{"formula": "ScTaO4", "sg": "P21/c", "case": "at 600 K", "xc": "r2SCAN", "lattice thermal conductivity [W/(m K)]": 4.5, "isotopically pure lattice thermal conductivity [W/(m K)]": 4.5, "lattice thermal conductivity in 100 nm grains [W/(m K)]": 3.8, "lattice thermal diffusivity [mm²/s]": 1.4, "isochoric heat capacity [MJ/(m³ K)]": 3.22, "heat capacity weighted anharmonic linewidth percent of frequency": 5.2}
{"formula": "CeHf3O8", "sg": "P-1", "case": "at 300 K", "xc": "r2SCAN", "median free path (heat carriers) [nm]": 13, "median speed (heat carriers) [km/s]": 2.5, "median lifetime (heat carriers) [ps]": 5.3}